Computed values

r2SCAN+rVV10 predicts that a surface Al atom (bonded to 3 O, and to Cl of the adsorbate; 1.7 Å below the adsorbate-free surface's top heavy atom) beside reacted BCl3 (split into BCl2 (on O) and Cl (on Al)) on hydroxyl-covered α-Al₂O₃(0001) bearing 5.1 bridging and 5.1 terminal OH per nm² (surface coverage 0.73 nm⁻²) (remark: other products may be lower) has a shortest bond length Al-O of 1.73 Å, a longest bond length Al-O of 1.83 Å and a bond length Al-Cl (to the adsorbate) of 2.11 Å.

DFT (r2SCAN) gives the 15 O atoms (those within 4 Å of the defect) at an O vacancy holding one H (charge -1; as H on metal; the missing O was bonded to 4 Zn; nearest metals Zn at 1.6 Å, Zn at 1.8 Å, Zn at 1.8 Å, Zn at 2.5 Å and Zn at 3.4 Å) in non-crystalline Ga-Zn oxide of metal composition Ga:Zn = 1:5 (remark: not checked against measurements; a learned potential made the glass; metals trap two of the electrons, and in HSE06 such forms are almost never as stable as charge +1; without the cell's charged background, about 0.2 eV higher per unit of positive charge) a mean initial-state O 1s binding-energy shift (relative to the same atoms without the defect) of -0.11 eV.

CCSD(T)//ωB97X-D3(BJ) predicts that the gas-phase dissociative ionization e⁻ + La(NH2)(NMe2)2 → La(NH2)(NMe2) + NMe2⁺ (rearranged) + 2 e⁻ (remark: not checked against measurements) has a thermochemical threshold energy at 0 K of 9.22 eV.

LAK on r2SCAN geometries predicts that an O atom (bonded to 3 Ga; 3.82 Å from the defect) (the lower in coupling of 2 such) at an O vacancy holding two H (charge 0; as two H on metals; the missing O was bonded to 2 Ga and 1 Zn; nearest metals Ga at 1.8 Å, Ga at 2.4 Å, Zn at 2.6 Å, Ga at 3.0 Å and Ga at 3.6 Å) in amorphous In-Ga-Zn oxide (In:Ga:Zn = 1:4:1) (remark: such values missed their lab check; a learned potential made the glass; includes a lasting rearrangement of the glass) has a quadrupole coupling C_Q of ¹⁷O of 5.20 MHz.